{"compound": "loss of one H atom from adsorbed CH2NH to the surface, forming CHNH* and H*, on Si-terminated CoSi2(111)", "method": "harmonic transition-state theory on r²SCAN+rVV10//rev-vdW-DF2", "remark": "the same calculation in rev-vdW-DF2 missed its lab check on barriers", "log10(k1/s⁻¹), forward step, T = 200 °C": 4.7, "log10(k1/s⁻¹), forward step, T = 300 °C": 6.2, "log10(k1/s⁻¹), forward step, T = 400 °C": 7.3, "300 °C reverse rate constant per site at unit coverages, log10(k/s⁻¹)": 4.8, "log10 of the reactive sticking coefficient at 300 °C": 0.0}
{"compound": "the reaction CH2C(CH2)N* → CH2CN* + CH2* on Ni/Si-terminated NiSi(111)", "method": "harmonic transition-state theory on optB88-vdW//rev-vdW-DF2", "remark": "the same calculation in rev-vdW-DF2 missed its lab check on barriers; the surface itself rearranges", "log10(k1/s⁻¹), forward step, T = 200 °C": -7.6, "log10(k1/s⁻¹), forward step, T = 300 °C": -4.0, "log10(k1/s⁻¹), forward step, T = 400 °C": -1.4, "300 °C reverse rate constant per site at unit coverages, log10(k/s⁻¹)": -2.0}
{"compound": "C2H2* → 2 CH* step on a slab of RuSi(110) (CsCl prototype) terminated by Ru/Si", "method": "harmonic transition-state theory on rev-vdW-DF2", "remark": "this method missed its lab check on barriers", "log10(k1/s⁻¹), forward step, T = 200 °C": 1.2, "log10(k1/s⁻¹), forward step, T = 300 °C": 3.3, "log10(k1/s⁻¹), forward step, T = 400 °C": 4.8, "300 °C reverse rate constant per site at unit coverages, log10(k/s⁻¹)": 6.5, "log10 of the reactive sticking coefficient at 300 °C": 0.0}
{"compound": "reaction Ti(CH3CH(CH3)O)3(NH3)* → Ti(CH3CH(CH3)O)3(NH2)* + H* on N/Ti-terminated TiN(100)", "method": "harmonic transition-state theory on RPBE//rev-vdW-DF2", "log10(k1/s⁻¹), forward step, T = 200 °C": 6.5, "log10(k1/s⁻¹), forward step, T = 300 °C": 7.5, "log10(k1/s⁻¹), forward step, T = 400 °C": 8.2, "300 °C reverse rate constant per site at unit coverages, log10(k/s⁻¹)": 1.3}
{"compound": "CH2C(O)NC* dissociation to CHC(O)NC* + H* at the (10-15) surface of ruthenium", "method": "harmonic transition-state theory on rev-vdW-DF2", "remark": "this method missed its lab check on barriers", "log10(k1/s⁻¹), forward step, T = 200 °C": 6.2, "log10(k1/s⁻¹), forward step, T = 300 °C": 7.3, "log10(k1/s⁻¹), forward step, T = 400 °C": 8.1, "300 °C reverse rate constant per site at unit coverages, log10(k/s⁻¹)": 7.5}
{"compound": "Al(CH3)2 + TaCl5 → Al(CH3)2Cl + TaCl4 reaction with all species adsorbed on Al-terminated Al3Ta(110)", "method": "harmonic transition-state theory on rev-vdW-DF2", "remark": "this method missed its lab check on barriers", "log10(kf/s⁻¹) at 200 °C, per site at unit coverages": 12.1, "log10(kf/s⁻¹) at 300 °C, per site at unit coverages": 12.1, "log10(kf/s⁻¹) at 400 °C, per site at unit coverages": 12.1}
{"compound": "reaction CNH* → NH* + C* on Sc/Si-terminated ScSi(010) (axes c < a < b)", "method": "harmonic transition-state theory on optB88-vdW//rev-vdW-DF2", "remark": "the same calculation in rev-vdW-DF2 missed its lab check on barriers; the program warned about an electronic state", "log10(k1/s⁻¹), forward step, T = 200 °C": 2.1, "log10(k1/s⁻¹), forward step, T = 300 °C": 4.0, "log10(k1/s⁻¹), forward step, T = 400 °C": 5.4, "300 °C reverse rate constant per site at unit coverages, log10(k/s⁻¹)": 7.3}
{"compound": "CH2CH dissociation into CH2 and CH on the Al-terminated (110) surface of γ-TiAl", "method": "harmonic transition-state theory on RPBE//rev-vdW-DF2", "log10(k1/s⁻¹), forward step, T = 200 °C": 3.5, "log10(k1/s⁻¹), forward step, T = 300 °C": 5.2, "log10(k1/s⁻¹), forward step, T = 400 °C": 6.4, "300 °C reverse rate constant per site at unit coverages, log10(k/s⁻¹)": -0.4}
{"compound": "reaction C6H6* → cyclo[CCHCHCHCHCH]* + H* on Si-terminated hexagonal MoSi2(10-11)", "method": "harmonic transition-state theory on optB88-vdW//rev-vdW-DF2", "remark": "the same calculation in rev-vdW-DF2 missed its lab check on barriers", "log10(k1/s⁻¹), forward step, T = 200 °C": 1.6, "log10(k1/s⁻¹), forward step, T = 300 °C": 3.4, "log10(k1/s⁻¹), forward step, T = 400 °C": 4.7, "300 °C reverse rate constant per site at unit coverages, log10(k/s⁻¹)": 1.8, "log10 of the reactive sticking coefficient at 300 °C": -6.8}
{"compound": "dissociation of Ti(cyclo[CCHCHCHCHCH])(C6H6)* into Ti(C6H6)* and cyclo[CCHCHCHCHCH]* on the Al-terminated Al3Ti(110) surface", "method": "harmonic transition-state theory on optB88-vdW//rev-vdW-DF2", "remark": "the same calculation in rev-vdW-DF2 missed its lab check on barriers", "log10(k1/s⁻¹), forward step, T = 200 °C": 11.5, "log10(k1/s⁻¹), forward step, T = 300 °C": 11.7, "log10(k1/s⁻¹), forward step, T = 400 °C": 11.9, "300 °C reverse rate constant per site at unit coverages, log10(k/s⁻¹)": 8.5}
{"compound": "MoOCl* dissociation to MoO* + Cl* at the (110) surface of molybdenum", "method": "harmonic transition-state theory on r²SCAN+rVV10//rev-vdW-DF2", "remark": "the same calculation in rev-vdW-DF2 missed its lab check on barriers", "log10(k1/s⁻¹), forward step, T = 200 °C": 8.5, "log10(k1/s⁻¹), forward step, T = 300 °C": 9.2, "log10(k1/s⁻¹), forward step, T = 400 °C": 9.7, "300 °C reverse rate constant per site at unit coverages, log10(k/s⁻¹)": 10.3}
{"compound": "dissociation of Al(acac)I2* into AlI2* and acac* on Al/Ir-terminated IrAl(110)", "system": "acac: acetylacetonate", "method": "harmonic transition-state theory on rev-vdW-DF2", "remark": "this method missed its lab check on barriers; the barrier may be far too high, as the path may not begin at the reactant's lowest pose; DFT didn't follow the whole path", "log10(k1/s⁻¹), forward step, T = 200 °C": 2.6, "log10(k1/s⁻¹), forward step, T = 300 °C": 4.4, "log10(k1/s⁻¹), forward step, T = 400 °C": 5.7, "300 °C reverse rate constant per site at unit coverages, log10(k/s⁻¹)": 9.8, "log10 of the reactive sticking coefficient at 300 °C": 0.0}
{"compound": "elementary step CH3O* → HCHO* + H* at the Al/Co-terminated (110) surface of CoAl", "method": "harmonic transition-state theory on RPBE//rev-vdW-DF2", "log10(k1/s⁻¹), forward step, T = 200 °C": 5.0, "log10(k1/s⁻¹), forward step, T = 300 °C": 6.4, "log10(k1/s⁻¹), forward step, T = 400 °C": 7.3, "300 °C reverse rate constant per site at unit coverages, log10(k/s⁻¹)": 5.0}
{"compound": "CH3CH(CH2)OH* dissociation to CH3C(CH2)OH* + H* at the (0001) surface of cobalt", "method": "harmonic transition-state theory on RPBE//rev-vdW-DF2", "log10(k1/s⁻¹), forward step, T = 200 °C": 9.3, "log10(k1/s⁻¹), forward step, T = 300 °C": 9.9, "log10(k1/s⁻¹), forward step, T = 400 °C": 10.3, "300 °C reverse rate constant per site at unit coverages, log10(k/s⁻¹)": 7.9}
{"compound": "CH3CCHC* dissociation to CH2CCHC* + H* at the (111) surface of rhodium", "method": "harmonic transition-state theory on RPBE//rev-vdW-DF2", "log10(k1/s⁻¹), forward step, T = 200 °C": 7.4, "log10(k1/s⁻¹), forward step, T = 300 °C": 8.3, "log10(k1/s⁻¹), forward step, T = 400 °C": 8.9, "300 °C reverse rate constant per site at unit coverages, log10(k/s⁻¹)": 7.8}
{"compound": "reaction Al(CH3CH(CH2)CH3)3Cl* + NiCl* → Al(CH3CH(CH2)CH3)2Cl* + Ni(CH3CH(CH2)CH3)Cl* on Al/Ni-terminated NiAl(110)", "method": "harmonic transition-state theory on rev-vdW-DF2", "remark": "this method missed its lab check on barriers; only an estimate, as no saddle converged", "log10(kf/s⁻¹) at 200 °C, per site at unit coverages": 10.4, "log10(kf/s⁻¹) at 300 °C, per site at unit coverages": 10.9, "log10(kf/s⁻¹) at 400 °C, per site at unit coverages": 11.3, "300 °C reverse rate constant per site at unit coverages, log10(k/s⁻¹)": 0.9}
{"compound": "surface reaction HfNI(ads) → HfN(ads) + I(ads) on HfN(100) with mixed Hf/N termination", "method": "harmonic transition-state theory on RPBE//rev-vdW-DF2", "remark": "the program warned about an electronic state; the saddle has no imaginary mode on a rigid slab; the saddle is mainly another motion than the bond's breaking", "log10(k1/s⁻¹), forward step, T = 200 °C": 7.3, "log10(k1/s⁻¹), forward step, T = 300 °C": 8.2, "log10(k1/s⁻¹), forward step, T = 400 °C": 8.8, "300 °C reverse rate constant per site at unit coverages, log10(k/s⁻¹)": 9.9}
{"compound": "reaction Si(CH3)2(N(C(CH3)(NCH3))(CH3))* → Si(CH3)(N(C(CH3)(NCH3))(CH3))* + CH3* on Cu(111)", "method": "harmonic transition-state theory on rev-vdW-DF2", "remark": "this method missed its lab check on barriers", "log10(k1/s⁻¹), forward step, T = 200 °C": -1.2, "log10(k1/s⁻¹), forward step, T = 300 °C": 1.3, "log10(k1/s⁻¹), forward step, T = 400 °C": 3.0, "300 °C reverse rate constant per site at unit coverages, log10(k/s⁻¹)": 8.4}
{"compound": "PF2O* dissociation to PF2* + O* at the (111) surface of iridium", "method": "harmonic transition-state theory on r²SCAN+rVV10//rev-vdW-DF2", "remark": "the same calculation in rev-vdW-DF2 missed its lab check on barriers", "log10(k1/s⁻¹), forward step, T = 200 °C": -7.2, "log10(k1/s⁻¹), forward step, T = 300 °C": -3.7, "log10(k1/s⁻¹), forward step, T = 400 °C": -1.2, "300 °C reverse rate constant per site at unit coverages, log10(k/s⁻¹)": 0.5}
{"compound": "formation of cyclo[C(CHCH)CHCHCHCH]* and H* from cyclo[C(CHCH2)CHCHCHCH]* on the Ni(111) facet", "method": "harmonic transition-state theory on optB88-vdW//rev-vdW-DF2", "remark": "the same calculation in rev-vdW-DF2 missed its lab check on barriers", "log10(k1/s⁻¹), forward step, T = 200 °C": 6.9, "log10(k1/s⁻¹), forward step, T = 300 °C": 8.0, "log10(k1/s⁻¹), forward step, T = 400 °C": 8.7, "300 °C reverse rate constant per site at unit coverages, log10(k/s⁻¹)": 7.8}
{"compound": "AlH(CH3)2Cl* + ScCl2* -> AlH(CH3)Cl* + Sc(CH3)Cl2* on Al/Sc-terminated Al3Sc (111)", "method": "harmonic transition-state theory on r²SCAN+rVV10//rev-vdW-DF2", "remark": "the same calculation in rev-vdW-DF2 missed its lab check on barriers; the saddle is only one stage's, and another may be higher; the barrier may be too low, as DFT didn't follow the whole path; DFT didn't follow the whole path", "log10(kf/s⁻¹) at 200 °C, per site at unit coverages": 7.6, "log10(kf/s⁻¹) at 300 °C, per site at unit coverages": 8.3, "log10(kf/s⁻¹) at 400 °C, per site at unit coverages": 8.8, "300 °C reverse rate constant per site at unit coverages, log10(k/s⁻¹)": 7.6}
{"compound": "bond scission in CH3CH2CHC* yielding CH3CHCHC* + H* on Si-terminated TiSi(210) (axes chosen so that b < c < a)", "method": "harmonic transition-state theory on r²SCAN+rVV10//rev-vdW-DF2", "remark": "the same calculation in rev-vdW-DF2 missed its lab check on barriers", "log10(k1/s⁻¹), forward step, T = 200 °C": 9.7, "log10(k1/s⁻¹), forward step, T = 300 °C": 10.2, "log10(k1/s⁻¹), forward step, T = 400 °C": 10.5, "300 °C reverse rate constant per site at unit coverages, log10(k/s⁻¹)": 9.3}
{"compound": "reaction Al(CH3CH(CH2)CH3)(dmap)* → Al(dmap)* + CH3CH(CH2)CH3* on Al-terminated θ-CuAl2(001)", "system": "dmap: 1-dimethylamino-2-propoxide", "method": "harmonic transition-state theory on r²SCAN+rVV10//rev-vdW-DF2", "remark": "the same calculation in rev-vdW-DF2 missed its lab check on barriers", "log10(k1/s⁻¹), forward step, T = 200 °C": 6.4, "log10(k1/s⁻¹), forward step, T = 300 °C": 7.5, "log10(k1/s⁻¹), forward step, T = 400 °C": 8.3, "300 °C reverse rate constant per site at unit coverages, log10(k/s⁻¹)": 9.6}
{"compound": "reaction TaNF* + H* → TaN* + HF* on N-terminated ε-TaN(10-11)", "method": "harmonic transition-state theory on optB88-vdW//rev-vdW-DF2", "remark": "the same calculation in rev-vdW-DF2 missed its lab check on barriers; a reactant or product has no intact minimum", "log10(kf/s⁻¹) at 200 °C, per site at unit coverages": -27.5, "log10(kf/s⁻¹) at 300 °C, per site at unit coverages": -20.3, "log10(kf/s⁻¹) at 400 °C, per site at unit coverages": -15.3}
{"compound": "SiClI* -> SiCl* + I* on δ-Ni2Si(100) with Ni termination, in the b < a < c setting", "method": "harmonic transition-state theory on r²SCAN+rVV10//rev-vdW-DF2", "remark": "the same calculation in rev-vdW-DF2 missed its lab check on barriers; an adsorbate has partly split; the saddle has no imaginary mode on a rigid slab", "log10(k1/s⁻¹), forward step, T = 200 °C": 7.1, "log10(k1/s⁻¹), forward step, T = 300 °C": 8.1, "log10(k1/s⁻¹), forward step, T = 400 °C": 8.8}
{"compound": "loss of one Cl atom from adsorbed SiCl3CH2CHCH2 to the surface, forming SiCl2CH2CHCH2* and Cl*, on Si-terminated NiSi2(111)", "method": "harmonic transition-state theory on RPBE//rev-vdW-DF2", "log10(k1/s⁻¹), forward step, T = 200 °C": -1.4, "log10(k1/s⁻¹), forward step, T = 300 °C": 1.0, "log10(k1/s⁻¹), forward step, T = 400 °C": 2.7, "300 °C reverse rate constant per site at unit coverages, log10(k/s⁻¹)": -4.9, "log10 of the reactive sticking coefficient at 300 °C": -18.9}
{"compound": "elementary step SiH3N(CH3)2* → SiH2N(CH3)2* + H* on the Si-terminated (011) surface of IrSi (axes b < a < c)", "method": "harmonic transition-state theory on optB88-vdW//rev-vdW-DF2", "remark": "the same calculation in rev-vdW-DF2 missed its lab check on barriers; a pose with a barely broken bond is lower; it probably has a faster way to split; the saddle is mainly another motion than the bond's breaking", "log10(k1/s⁻¹), forward step, T = 200 °C": 11.1, "log10(k1/s⁻¹), forward step, T = 300 °C": 11.3, "log10(k1/s⁻¹), forward step, T = 400 °C": 11.3}
{"compound": "elementary step Rh(CH2CHCH2)(CO)2* → Rh(CO)2* + CH2CHCH2* on RhAl(110) with mixed Al/Rh termination", "method": "harmonic transition-state theory on rev-vdW-DF2", "remark": "this method missed its lab check on barriers", "log10(k1/s⁻¹), forward step, T = 200 °C": 8.6, "log10(k1/s⁻¹), forward step, T = 300 °C": 9.4, "log10(k1/s⁻¹), forward step, T = 400 °C": 10.1, "300 °C reverse rate constant per site at unit coverages, log10(k/s⁻¹)": 6.2, "log10 of the reactive sticking coefficient at 300 °C": 0.0}
{"compound": "COH* → OH* + C* on W(110)", "method": "harmonic transition-state theory on optB88-vdW//rev-vdW-DF2", "remark": "the same calculation in rev-vdW-DF2 missed its lab check on barriers", "log10(k1/s⁻¹), forward step, T = 200 °C": 5.4, "log10(k1/s⁻¹), forward step, T = 300 °C": 6.6, "log10(k1/s⁻¹), forward step, T = 400 °C": 7.5, "300 °C reverse rate constant per site at unit coverages, log10(k/s⁻¹)": -3.9}
{"compound": "splitting of COOH* into CO* and OH* on the C54-TiSi2(111) surface with silicon as the outermost layer", "method": "harmonic transition-state theory on optB88-vdW//rev-vdW-DF2", "remark": "the same calculation in rev-vdW-DF2 missed its lab check on barriers", "log10(k1/s⁻¹), forward step, T = 200 °C": 8.0, "log10(k1/s⁻¹), forward step, T = 300 °C": 9.1, "log10(k1/s⁻¹), forward step, T = 400 °C": 9.8, "300 °C reverse rate constant per site at unit coverages, log10(k/s⁻¹)": -2.6}